First-principles data

hafnium adatom on free-standing single-layer 1T-PtSe2 / rev-vdW-DF2 (remark: the same atoms are lower as another defect; not checked against measurements) / binding energy of the free neutral atom to the sheet (positive if bound): 6.53 eV
amorphous MoO3 with 4.1 OH per nm² (a model of molybdenum's native oxide), reaction Hacac → acac* + H* (by O-H scission; Hacac = acetylacetone (enol)), 1.46 nm² cell, gas at 10 Pa / transition-state theory on ωB97M-V//r2SCAN+rVV10 (remark: r2SCAN+rVV10 missed its lab check on sticking probabilities; a structure isn't fully relaxed; one patch of a glass that a learned potential made; with estimated vibrations) / log10 of the first-order rate constant for reaction of the adsorbed species, in s⁻¹, at 250 °C: 8.8
SiH3I* → SiH3* + I* on Si/Ti-terminated Ti5Si3(0001) / RPBE//rev-vdW-DF2 (remark: not checked against measurements; its magnetic state may differ from rev-vdW-DF2's; the program warned about an electronic state; an adsorbate has partly split) / ΔE of reaction with adsorbates at infinite separation: -1.36 eV
4H-SiC, Va_C-Va_C complex, 4H polytype, charge +1, spin 1/2, on the hexagonal site of C and the quasi-cubic site of C, about Cs symmetry, nucleus: C with 4 Si at 1.87 to 1.90 Å, 1.88 Å from the atom with the most spin, mean of 2 alike / DD-PBE0 on HSE06 geometries / isotropic HFCC for ¹³C: 6.04 MHz / dipolar part of the ¹³C hyperfine interaction, (A∥ − A_iso)/2: 1.91 MHz / Voronoi spin population of the atom: 0.018 electrons
bare r-TiO2(110) (r = rutile), ligand transfer O* + SO2Cl2 → O-SO2Cl* + Cl*, which hands Cl to a top Ti atom (originally bonded to 5 O), 1.15 nm² supercell / ωB97M-V//r2SCAN+rVV10 (remark: not checked against measurements; sensitive to the slab's thickness) / reactant adsorption energy before reaction (negative means binding): -1.10 eV / reaction energy relative to the separated reactants: -2.53 eV
scission of SiHN(CH3)2* into SiN(CH3)2* and H* on the (100) face of the δ phase of Ni2Si terminated by Ni (axes b < a < c) / r2SCAN+rVV10//rev-vdW-DF2 (remark: the same calculation in rev-vdW-DF2 missed its lab check) / reaction barrier measured from the adsorbed reactant: 0.32 eV
CuAu-I ordered InGaAs2 (P-4m2), Hf_Ga, In and Ga in alternate (001) planes (the real alloy is mostly random), charge +1, atom: As with 1 Ga at 2.50 Å, 1 Hf at 2.58 Å and 2 In at 2.66 Å, 2.6 Å from the defect / PBEsol ΔSCF on r2SCAN geometries (remark: such values missed their lab check; one k-point can split like atoms by about 0.3 eV) / change in arsenic 3d binding energy from its perfect-crystal value: 0.10 eV
RP-type layered perovskite Sr5Ti4O13, (001) film at -1% biaxial strain, space group Ccce, the ideal Ruddlesden-Popper cell's axes a ≤ b, single domain at 0 K and fixed strain / r2SCAN+rVV10 with PBEsol's Born charges and ε∞ (remark: this method missed its lab check) / mean zero-frequency dielectric permittivity ε(0): 116 / static k value in the film thickness direction: 57.0 / a-axis static dielectric constant: 145 / static εr along b: 145 / static dielectric constant along c: 57.0
O at the asymmetric 22° grain boundary (10 -9 -1 7)/(5 -11 6 7) in hcp Ru, lowest arrangement found, 6.75 solute atoms per nm² / r2SCAN meta-GGA (remark: not checked against measurements) / E_seg relative to the most stable site in bulk Ru, averaged per solute atom (negative if bound): -2.53 eV
planar-constrained hexagonal h-AlN with 33.3% of the cations replaced by Sc, epitaxially strained to the (0001) plane of the wurtzite phase at 0% biaxial strain, single Al32Sc16N48 SQS / r2SCAN+rVV10 (remark: not checked against measurements) / a lattice parameter: 3.262 Å / unit-cell parameter c: 4.482 Å
rock salt Al0.83Sc0.17N with Ga on 33.3% of the cation sites, stress-free, one quasi-random Al24Ga16Sc8N48 cell / HSE06 on r2SCAN+rVV10 geometries (remark: not checked against measurements) / valence band offset relative to the wurtzite phase (anion-aligned): 0.76 eV / conduction-band offset relative to the wurtzite phase, aligned at the anions: -0.09 eV
amorphous In-Ga-Zn oxide (In:Ga:Zn = 2:1:1), Zn atom (bonded to 4 O; 2.45 Å from the defect) at an O vacancy (charge +2; the missing O was bonded to 3 In and 1 Zn; nearest metals In at 2.4 Å, Zn at 2.5 Å, In at 2.6 Å, In at 2.6 Å and In at 3.4 Å) / LAK on r2SCAN geometries (remark: such values missed their lab check; a learned potential made the glass) / ⁶⁷Zn quadrupolar coupling constant C_Q: 21.3 MHz